Calculated properties

VCrMo₂N₄ (P3̄m1, trigonal), m/n superlattice, m = 1, n = 1 / MACE-MPA-0 (machine-learned potential) / bulk modulus B 384 GPa